Sr3AlO (space group Pm-3m) was studied in SevenNet-0 (machine-learned potential), where its heat of formation equals -1.19 eV/atom.
orthorhombic MoTiCSi (space group Pmm2) was studied in GGA-PBEsol, where its heat of formation equals -0.25 eV/atom.
Within mBEEF, rhombohedral Mo4Nb3 (space group R-3m) (remark: doubtful: it includes the strain energy of another functional's geometry) is found to have a heat of formation of -0.13 eV/atom.
Within HSE, cubic GaFe3N (space group Pm-3m) (remark: doubtful: it includes the strain energy of another functional's geometry) is found to have a heat of formation of 0.68 eV/atom.